Calculated properties

formula & theory & remark & forward barrier E_a,fwd, referenced to the adsorbed reactant [eV] & E_TS − E(gas-phase reactant) [eV] \\
\hline
the reaction SiH3N(CH3)2* → SiH2N(CH3)2* + H* on W(110) & RPBE//rev-vdW-DF2 & it probably has a faster way to split & 0.09 & -1.96 \\